- LiLaBi2 (P4/nmm): phonons alone in r2SCAN, at 300 K electronic mean free path ℓ at T = 300 K calculated with r²SCAN 8.6 nm
- Th4GeAs3 (Pm-3m): phonons alone in r2SCAN, at 300 K electronic mean free path ℓ at T = 300 K calculated with r²SCAN 8.8 nm
- CaAu5 (F-43m): phonons alone in r2SCAN, at 300 K electronic mean free path ℓ at T = 300 K calculated with r²SCAN 6.9 nm
- CaNiAl9 (P6_3/mmc): phonons alone in r2SCAN, at 300 K electronic mean free path ℓ at T = 300 K calculated with r²SCAN 11.0 nm
- CsRh2Sb2 (I4/mmm): phonons alone in r2SCAN, at 300 K electronic mean free path ℓ at T = 300 K calculated with r²SCAN 11.5 nm
- ZrNbCAs (P-3m1): phonons alone in r2SCAN, at 300 K electronic mean free path ℓ at T = 300 K calculated with r²SCAN 15.6 nm
- TiVMoB2 (Pmc2_1): phonons alone in r2SCAN, at 300 K electronic mean free path ℓ at T = 300 K calculated with r²SCAN 19.8 nm
- Li2AgAl5 (P4/mmm): phonons alone in r2SCAN, at 300 K electronic mean free path ℓ at T = 300 K calculated with r²SCAN 15.8 nm
- NaThH4 (P4/mmm): phonons alone in r2SCAN, at 300 K electronic mean free path ℓ at T = 300 K calculated with r²SCAN 7.2 nm
- PtBe (P4/mmm): phonons alone in r2SCAN, at 300 K electronic mean free path ℓ at T = 300 K calculated with r²SCAN 28.0 nm
- Li2PtAl (F-43m): phonons alone in r2SCAN, at 300 K electronic mean free path ℓ at T = 300 K calculated with r²SCAN 12.9 nm
- Pd2ZnAl (P4/mmm): phonons alone in r2SCAN, at 300 K electronic mean free path ℓ at T = 300 K calculated with r²SCAN 11.1 nm
- SrPdSi3 (I4mm): phonons alone in r2SCAN, at 300 K electronic mean free path ℓ at T = 300 K calculated with r²SCAN 7.1 nm
- Ti3Co3B2P (P-62m): phonons alone in r2SCAN, at 300 K electronic mean free path ℓ at T = 300 K calculated with r²SCAN 7.2 nm
- Nb3BN (Cmcm): phonons alone in r2SCAN, at 300 K electronic mean free path ℓ at T = 300 K calculated with r²SCAN 5.4 nm
- LaCl (P6_3/mmc): phonons alone in r2SCAN, at 300 K electronic mean free path ℓ at T = 300 K calculated with r²SCAN 12.3 nm